Calculated properties

formula	system	functional	remark	result
cubic SrTiO3 (Pm-3m) doped with Y on 12.5% of the Sr sites (2.1×10²¹ cm⁻³)	neutral dopants arranged periodically, fixed undoped r2SCAN cell, without spin-orbit interaction	r2SCAN meta-GGA	not checked against measurements; forms that distort the whole host were lower	EF − EC (rigid-band approximation, undoped host at the same electron concentration) 0.220 eV; D(EF) for rigid bands of the pure host at matched electron density 1.6e+22 per eV per cm³
Si3Ge (P-4m2) with P on 0.521% of the Si sites (1.9×10²⁰ cm⁻³)	ordered alloy, periodic array of neutral dopants, site beside 4 Si, at the undoped r2SCAN lattice, site symmetry -42m, no spin-orbit coupling	TASK on r2SCAN geometries	not checked against measurements; another form is close in energy, and other methods may prefer it	EF − EC (rigid-band approximation, undoped host at the same electron concentration) 0.267 eV; D(EF) for rigid bands of the pure host at matched electron density 1.8e+21 per eV per cm³
Ta-doped InGaZnO4 (R3m, 11.1% of Zn sites substituted, 1.4×10²¹ cm⁻³)	ordered uncharged dopants of point symmetry m, crystal with separate gallium and zinc layers, r2SCAN-optimized lattice of the undoped material, spin-orbit effects ignored	TASK on r2SCAN geometries	not checked against measurements; another form is close in energy, and other methods may prefer it	penetration of the Fermi level into the conduction band 1.753 eV
I-doped SnO2 (P42/mnm, 3.12% of O sites substituted, 1.7×10²¹ cm⁻³)	q = 0 dopants in a periodic supercell, undoped-host r2SCAN lattice parameters, site symmetry Cs, scalar-relativistic	r2SCAN meta-GGA	not checked against measurements; the host is distorted throughout the cell; another form is close in energy, and other methods may prefer it	εF − εc for the undoped host with a jellium background at matched electron concentration 1.587 eV
Fd-3m diamond containing 1.4×10²¹ cm⁻³ of substitutional As (0.781% of all C sites)	neutral dopants arranged periodically, fixed undoped r2SCAN cell, without spin-orbit interaction	LAK on r2SCAN geometries	not checked against measurements	EF − EC (rigid-band approximation, undoped host at the same electron concentration) 0.262 eV; D(EF) for rigid bands of the pure host at matched electron density 8e+21 per eV per cm³
β-Ga2O3 (C2/m) with Re on 8.33% of the Ga sites (3.2×10²¹ cm⁻³)	periodic array of neutral dopants, site beside 6 O, at the undoped r2SCAN lattice, no spin-orbit coupling	r2SCAN meta-GGA	not checked against measurements; dopant states pin the Fermi level, so the carrier count is an estimate	EF − EC (rigid-band approximation, undoped host at the same electron concentration) 0.659 eV; D(EF) for rigid bands of the pure host at matched electron density 1.1e+21 per eV per cm³
AlAs (F-43m) with Se replacing 1.56% of the As atoms (3.4×10²⁰ cm⁻³)	neutral dopants arranged periodically, fixed undoped r2SCAN cell, without spin-orbit interaction	LAK on r2SCAN geometries	not checked against measurements	EF − EC (rigid-band approximation, undoped host at the same electron concentration) 0.198 eV; D(EF) for rigid bands of the pure host at matched electron density 2.8e+21 per eV per cm³
anatase TiO2:F (I41/amd) with F_O on 0.781% of O sites, 4.6×10²⁰ cm⁻³	neutral dopants arranged periodically, fixed undoped r2SCAN cell, without spin-orbit interaction	r2SCAN meta-GGA	not checked against measurements	εF − εc for the undoped host with a jellium background at matched electron concentration 0.212 eV